DFT results

Within r²SCAN-D4/SMD//B3LYP-D4, hydrolytic cleavage of the hafnium–oxygen bond of the HfO$_2$ model compound Hf(OH)$_3$-OHf(OH)$_3$ by H2O in an aqueous medium (3 further explicit waters, in pure water, hydrolysis) (remark: this method missed its lab check; the change with temperature is unreliable; the metal has fewer neighbors than in many solids, so may react far more easily than its film; the metal may hold too few waters; ωB97M-V's barriers on metals are below measured ones; forms with a further bridge, which can be much lower, were left out) is found to have a log10 of the per-bond transition state theory rate in s⁻¹ at 80 °C in pure H2O of 3.9 and a log10 of the per-bond transition state theory rate in s⁻¹ at 160 °C in pure H2O of 5.4.
the gas-phase silylation TS for AlH(CH$_3$)$_2$ + SiH$_2$Cl$_2$ → Al(SiHCl$_2$)(CH$_3$)$_2$ + H$_2$ (singlet path) was studied in ωB97X-D3(BJ), where its absolute value of the imaginary frequency equals 1188 cm⁻¹, its length of the additional Al-H bond between the two reactants equals 1.69 angstrom, its Mayer bond index of the additional Al–H bond joining the two reactants equals 0.29 and its Hirshfeld partial charge summed over the first reactant's atoms equals 0.06 e.
Within DFT-PBEsol, the band of the twist of SiH2 bonded to two Si (mixed with the motion of the slab's own bonds; one mode per cell) at the reacting site after the step SiH2(g) → SiH2* (at the two atoms of one dimer (bare Si and bare Si)) on bare Si(001) slab with the (2×1) reconstruction (2.4 nm² cell) (remark: not checked against measurements; the product may have lower forms; rough, from few k-points) is found to have an integrated IR absorption intensity per cell, summed over both in-plane polarisations of 2.4 km/mol.
Within LAK on r²SCAN geometries, an H atom (neighbours Zn at 1.65 Å (which has 3 O), Zn at 1.81 Å (3 O); nearest O at 2.72 and 2.75 Å) at an O vacancy holding one H (charge +1; as H on metal; the missing O was bonded to 2 In and 2 Zn; nearest metals Zn at 1.8 Å, Zn at 2.0 Å, In at 2.3 Å, In at 2.6 Å and Ga at 3.4 Å) in amorphous In-Ga-Zn oxide (In:Ga:Zn = 2:1:1) (remark: such values missed their lab check, which had only other elements; a learned potential made the glass; the sign means little, as η is near 1) is found to have an electric quadrupole coupling constant C_Q of the ²H nucleus of 0.041 MHz and an EFG asymmetry parameter η of 0.94.
Within r²SCAN+rVV10, a freestanding (011)-oriented Hf$_{0.5}$Zr$_{0.5}$O$_2$ thin film 8 cation layers thick, cut from the ferroelectric orthorhombic Pca2_1 phase (polar axis c, Hf and Zr in alternate planes, with 3 HCl taken up on each face per 37 Å² cell) (remark: not checked against measurements; it may have no barrier to the lower form; only metastable) is found to have an average M–(μ_3-OH) bond length at the P− surface of 2.27 angstrom and an average Bader charge of OH coordinated to 3 cations on the negatively polarized surface of -0.71 e.
interstitial O in a TaN(001)/m-HfO$_2$(001)/TaN(001) stack (2.0 Å from the electrode's outer plane at interface 2, 7.5×10¹³ per cm²) was studied in LAK (remark: one site in one model; unstable Bader basins), where its Bader charge transfer from defect to electrode, in electrons gained by the electrode equals -0.61 and its Bader charge of the O atom equals -1.36 e.
a bilayer of α-In2Se3-type In2S3 (fourfold side down) in AbBcA BaAcB stacking (sites lettered from the bottom, anions in capitals) was studied in HSE06 on r²SCAN+rVV10 geometries (remark: not checked against measurements; a layer's own planes slip at some shifts, so it may keep its form only by symmetry), where its VB maximum at 0.25 of the Γ-to-M segment (upper vacuum level set to zero) equals -7.750 eV, its layer 1 character of the valence-band maximum (bottom layer = 1) equals 0.00 %, its layer 2 character of the valence-band maximum (bottom layer = 1) equals 100 %, its conduction band minimum at Γ relative to the top vacuum level equals -7.355 eV, its layer-projected weight of the conduction band minimum (CBM) on layer 1 from the bottom equals 97 % and its layer-projected weight of the conduction band minimum (CBM) on layer 2 from the bottom equals 3 %.
Within ωB97M-V//PBE0-D3(BJ), the gas-phase reaction CuO → Cu + O (remark: not checked against measurements) is found to have a 298 K enthalpy of reaction of 283.5 kJ mol⁻¹.
Within r²SCAN with semicore states, an In atom (bonded to 5 O at 2.02 to 2.27 Å) (the higher in coupling of 2 such) in amorphous In-Ga-Zn oxide (In:Ga:Zn = 2:2:1) (defect-free, quenched sample 4) (remark: such values missed their lab check, which had only other elements; a learned potential made the glass) is found to have a C_Q(¹¹⁵In) of 313 MHz.
the gas-phase reaction GeBr4 + NH3 → GeBr3(NH2) + HBr was studied in transition-state theory on ωB97M-V//PBE0-D3(BJ) (remark: not checked against measurements; the barrier from the reactants' complex may be much higher), where its log10(k′/s⁻¹), with k′ the pseudo-first-order rate constant at 100 Pa co-reactant and 200 °C equals -4.8, its log10(k′/s⁻¹), with k′ the pseudo-first-order rate constant at 100 Pa co-reactant and 300 °C equals -3.5 and its log10(k′/s⁻¹), with k′ the pseudo-first-order rate constant at 100 Pa co-reactant and 400 °C equals -2.6.
the reaction Ru(MeCp)2(g) + 12 O2(g) → Ru(s) + 12 CO2(g) + 7 H2(g) was studied in r²SCAN+rVV10//rev-vdW-DF2 (remark: this method missed its lab check, putting depositions too far uphill), where its electronic reaction energy ΔE$_r$ equals -46.16 eV, its reaction free energy at 200 °C with each gas at 1 bar equals -50.21 eV, its reaction free energy at 300 °C with each gas at 1 bar equals -50.86 eV and its reaction free energy at 400 °C with each gas at 1 bar equals -51.54 eV.
the gas-phase reaction SBr2 → SBr + Br was studied in a collision-limit estimate on ωB97M-V//PBE0-D3(BJ) (remark: not checked against measurements), where its upper bound on log10(k∞/s⁻¹) at 200 °C equals -5.9, its upper bound on log10(k∞/s⁻¹) at 300 °C equals -2.1 and its upper bound on log10(k∞/s⁻¹) at 400 °C equals 0.5.
Within r²SCAN+rVV10//rev-vdW-DF2, the reaction MoCp(CO)2* → Mo(CO)2* + (Cp)* on Mo(321) (remark: this method puts whole depositions too far uphill) is found to have a reaction energy with each species adsorbed separately of -0.61 eV.
An O atom (neighbours Ga at 1.86 Å (which has 5 O), Zn at 1.94 Å (4 O), In at 2.13 Å (5 O); 2.62 Å from the defect) at an O vacancy (charge 0; the missing O was bonded to 2 Ga and 1 Zn; nearest metals Zn at 1.6 Å, Ga at 1.8 Å, Ga at 1.8 Å, Zn at 3.2 Å and In at 3.4 Å) in amorphous InGaZnO4 (cooled at 270 K/ps) was studied in HSE06 on r²SCAN geometries (remark: such values missed their lab check; a learned potential made the glass), where its oxygen-17 quadrupolar coupling C_Q equals -3.69 MHz and its EFG asymmetry parameter η equals 0.82.
a free-standing wurtzite (P6_3mc) ZnO(11$\bar{2}$0) slab with 10 cation layers (in-plane lattice relaxed, with areas as cut, bare) was studied in PBEsol on r²SCAN+rVV10 geometries (remark: not checked against measurements), where its surface energy σ (mean of both faces) equals 1.04 J m-2, its energy above the bulk wurtzite phase (P63mc) equals 188.9 meV per cation and its absolute electrostatic potential energy difference between the vacuum regions on either side of the slab equals 0.00 eV.
one Mn atom on suspended single-layer 1H-WSe$_2$ containing one W vacancy was studied in HSE06+rVV10 on r²SCAN+rVV10 geometries (remark: not checked against measurements; leaving the opening costs more), where its penetration barrier from above, relative to the landing site equals 0.05 eV, its activation energy for passing through the sheet from below, starting from the landing site equals 0.04 eV and its energy barrier for passing through the monolayer from its lowest-energy site equals 0.01 eV.
Within r²SCAN+rVV10, one CO molecule in organosilicate glass (SiCOH) with two methyl groups to three Si (modelled as Si27C18O45H54) (at one cell's lowest site, centred 3.08 Å from the nearest atom of the undisturbed glass, closest contact O to H 2.95 Å, at rest) (remark: the glass is a bond-switching model) is found to have an ω$_{harm}$ of the guest (highest mode, fixed host) of 2180 cm⁻¹, a 2nd highest harmonic eigenfrequency of the guest with the glass immobilised of 80 cm⁻¹, a 3rd highest harmonic vibrational wavenumber of the guest in the rigid glass of 50 cm⁻¹, a 4th highest guest harmonic frequency in the frozen-host approximation of 40 cm⁻¹ and a 5th highest guest harmonic frequency in the frozen-host approximation of 40 cm⁻¹.
Within B2GP-PLYP-D3(BJ)//ωB97X-D3(BJ), the gas-phase dissociative electron attachment e⁻ + AlMe2(CH2SiMe3) → AlMe(CH2SiMe3) + CH3⁻ (remark: not checked against measurements) is found to have a thermochemical threshold E$_{th}$(0 K) of 3.50 eV.
heavily doped Ge (Fd-3m) with P substituting for 0.463% of the host atoms (2.0×10²⁰ cm⁻³) (periodic array of neutral dopants, at the undoped r2SCAN lattice, no spin-orbit coupling, conduction band edge taken at L) was studied in DFT-r2SCAN (remark: not checked against measurements), where its electron–dopant coupling strength (RMS matrix element × cell volume, Δk = 1.11 Å⁻¹, 0.03 eV from the CB edge) equals 76 eV Å³.
polar orthorhombic (Pca21) HfO2 with Y on 6.25% of the cation sites, Gd on 6.25% of the cation sites and compensating vacancies on 3.12% of the O sites (stress-free, one quasi-random Hf28Y2Gd2O62 cell) was studied in DFT-r2SCAN (remark: not checked against measurements), where its lattice parameter a equals 5.269 angstrom, its lattice constant b equals 5.072 angstrom and its c-axis lattice parameter equals 5.128 angstrom.
Within transition-state theory on optB88-vdW//r²SCAN+rVV10, the reaction O-H* + Hf(MeCp)2Me(OMe) → O-Hf(MeCp)2Me* + MeOH (Hf(MeCp)2Me(OMe) = methoxo(methyl)bis(methylcyclopentadienyl)hafnium) at a full inhibitor layer of (dimethylamino)trimethylsilane (bound by SiMe3(NMe2) + H* → SiC3H9* + C2H7N; 2.5 per nm²) on amorphous HfO2 with 6.7 OH per nm² (1.19 nm² cell, gas at 10 Pa) (remark: not checked against measurements; a surface atom is drawn up, over an unknown barrier; an unconfirmed saddle; one patch of a glass that a learned potential made; with estimated vibrations) is found to have a base-10 logarithm of the per-site net rate in s⁻¹ at 150 °C, assuming no competing reactions of -18.7, a base-10 logarithm of the per-site net rate in s⁻¹ at 250 °C, assuming no competing reactions of -15.9 and a base-10 logarithm of the per-site net rate in s⁻¹ at 350 °C, assuming no competing reactions of -14.0.
Within scalar-relativistic r²SCAN, a two-atom system of uncharged Si and Sb in free space (lowest electronic state found, spin-unrestricted) is found to have an expectation value of the total spin-squared operator S² at r = 2.2 Å of 0.76.
Within ωB97M(2)//PBE0-D3(BJ), the gas-phase reaction GaMe3(OMe2) → GaMe3 + Me2O (remark: this method missed its lab check) is found to have a BDE at 298 K of 54.1 kJ mol⁻¹.
Within r²SCAN+rVV10, a short-circuited thin-film capacitor of (001)-oriented P4mm PbTiO$_3$ contacted by the SrO planes of two SrRuO$_3$(001) electrodes (17 cation planes thick, ending in TiO2, cubic perovskite SrRuO3 strained to fit the film, abrupt single-domain model, with Al in place of all the outermost cations at its top interface, polarized toward the top interface, at the interface that the polarization points away from) (remark: not checked against measurements) is found to have a number of contacts per unit area between film Ti and electrode Sr atoms of 26.6 per nm², a shortest contact distance between film Ti and electrode Sr atoms of 3.37 angstrom and a mean contact distance d(Ti_film–Sr_electrode) of 3.37 angstrom.
Within scalar-relativistic MP2, the Au + Au system (two neutral atoms in free space) (lowest electronic state found, classical scattering by the repulsive part of the potential, by centre-of-mass energy) (remark: not checked against measurements) is found to have a σ$_{MT}$(E = 100 eV) of 5.94 Å² and a σ$_{MT}$(E = 300 eV) of 3.98 Å².
The reaction Hf(NMe2)4 → Hf(NMe2)3* + NMe2* (Hf(NMe2)4 = tetrakis(dimethylamido)hafnium) at a full inhibitor layer of ethanol (bound by EtOH → C2H5O* + ½ H2; 4.7 per nm²), less one molecule per cell, on clean Cu(111) (1.48 nm² cell) was studied in optB88-vdW//r²SCAN+rVV10 (remark: not checked against measurements; an unconfirmed saddle; the inhibitors move aside, over an unknown barrier), where its transition-state energy referenced to the reactants at infinite separation equals -0.09 eV and its activation barrier relative to the adsorbed state equals 0.91 eV.
A vacancy of C next to interstitial H in 4H-SiC [P63mc] (4H polytype, charge 0, spin 1/2, on the quasi-cubic site of C, about Cs symmetry, nucleus: Si with 1 H at 1.56 Å and 3 C at 1.86 to 1.88 Å, 3.26 Å from the atom with the most spin) was studied in DFT-HSE06, where its integrated spin magnetization in the atom's Voronoi volume equals 0.118 electrons, its integrated s spin density inside the atomic PAW sphere equals 0.018 electrons, its spin-up minus spin-down p occupation in the atom's PAW sphere equals 0.066 electrons and its atomic d spin population ρ$_d$ (PAW sphere) equals 0.004 electrons.
Carbon on an arsenic site at an antiphase domain boundary lying on (110) in gallium monoarsenide [F$\bar{4}$3m] (after sliding sideways from the ideal structure, charge -1) was studied in HSE06 on r²SCAN geometries (VASP) (remark: not checked against measurements; the reference site may not be converged), where its segregation energy at the site closest to the fault plane (negative = bound) equals 0.097 eV and its segregation energy at the lowest-energy site near the fault (negative = bound) equals -0.077 eV.
Within scalar-relativistic r²SCAN, a two-atom system of uncharged Rb and Tl in free space (lowest electronic state found, spin-unrestricted) is found to have a N↑ − N↓ at 0.35 Å separation of 2, a N↑ − N↓ at 0.4 Å separation of 4, a N↑ − N↓ at 0.45 Å separation of 4, a N↑ − N↓ at 0.5 Å separation of 4, a N↑ − N↓ at 0.6 Å separation of 4 and a N↑ − N↓ at 0.7 Å separation of 2.
The reaction W(CO)6 → W(CO)5* + CO on amorphous Si$_3$N$_4$ with 4.3×10¹⁴ cm⁻² NH$_2$ and 4.3×10¹⁴ cm⁻² NH (1.16 nm² cell, gas at 10 Pa) was studied in transition-state theory on HSE06-D3(BJ)//r²SCAN+rVV10 (remark: r2SCAN+rVV10 missed its lab check on sticking probabilities; its edge-sharing tetrahedra may be unusually reactive; one patch of a glass that a learned potential made; the slab has a lower form; with estimated vibrations), where its activation energy of the reaction from the adsorbed state, from the local Arrhenius slope at 250 °C equals 1.35 eV, its log10[k(250 °C)/s⁻¹] for the adsorbed precursor state reacting equals -0.6, its log10 of the back-reaction rate constant in s⁻¹ at 250 °C equals 1.7 and its log10 of the fraction of impinging molecules that react at 250 °C equals -11.6.
gas-phase H$_2$ activation by Rh(acac) leading to the oxidative addition product RhH$_2$(acac) (acac: acetylacetonate) was studied in ωB97X-D3(BJ) (remark: a ground state's spin is unsure), where its q$_{Hirshfeld}$(Rh) in the first reactant equals 0.36 e.
Within r²SCAN-D4//ωB97X-D3(BJ), gaseous MoCpI(CO)2 is found to have a triplet energy relative to the singlet state of 3.7 kJ mol⁻¹.